{"formula": "ThCr2Si2-type ScCo₂Si₂", "xc": "a learned potential, Reuss's bound at 300 K, on a structure that the potential relaxed and DFT didn't", "Reuss-averaged bulk modulus BR at 300 K (ML potential) [GPa]": 156.3}
{"formula": "Zr₂TiN₂", "sg": "#12", "xc": "a learned potential, Reuss's bound at 300 K, on a structure that the potential relaxed and DFT didn't", "Reuss-averaged bulk modulus BR at 300 K (ML potential) [GPa]": 203.0}